Pd4Cu5 (space group #12) by DFT-r2SCAN -> 589 nm reflectivity 63.70 %, refractive index n (λ = 589 nm) 2.221, k at 589 nm 3.755, refractive index n (λ = 193 nm) 0.999, k at 193 nm 1.621
β′-TaRu, [001] axis strained uniaxially by +1.5% by DFT (LDA) -> 589 nm reflectivity 52.91 %, refractive index n (λ = 589 nm) 4.009, k at 589 nm 2.994, refractive index n (λ = 193 nm) 1.328, k at 193 nm 2.962
In2ZnSiO4 (space group #12), +4.5% biaxial strain in (001), no Poisson relaxation by DFT-PBEsol -> 589 nm reflectivity 48.99 %, refractive index n (λ = 589 nm) 2.253, k at 589 nm 2.662, refractive index n (λ = 193 nm) 1.568, k at 193 nm 0.889
SnGe5Se5Te (space group #10), pressurized to 1 GPa by DFT-PBEsol -> 589 nm reflectivity 76.24 %, refractive index n (λ = 589 nm) 3.635, k at 589 nm 6.303, refractive index n (λ = 193 nm) 1.433, k at 193 nm 1.728
Ag4SiCSe6 (space group Pm) by DFT-PBEsol -> 589 nm reflectivity 33.17 %, refractive index n (λ = 589 nm) 3.325, k at 589 nm 1.094, refractive index n (λ = 193 nm) 1.694, k at 193 nm 1.712
TiMo3S2Se6 (space group #156) by r2SCAN+rVV10 -> 589 nm reflectivity 39.66 %, refractive index n (λ = 589 nm) 4.296, k at 589 nm 0.654, refractive index n (λ = 193 nm) 1.317, k at 193 nm 2.108
Pt5Cu (space group #38) by DFT-PBEsol -> 589 nm reflectivity 69.43 %, refractive index n (λ = 589 nm) 2.214, k at 589 nm 4.318, refractive index n (λ = 193 nm) 1.544, k at 193 nm 1.335
Pd5PbAs (space group #123), -0.8% (001) biaxial strain by OFR2 -> 589 nm reflectivity 63.22 %, refractive index n (λ = 589 nm) 2.736, k at 589 nm 3.975, refractive index n (λ = 193 nm) 1.530, k at 193 nm 1.808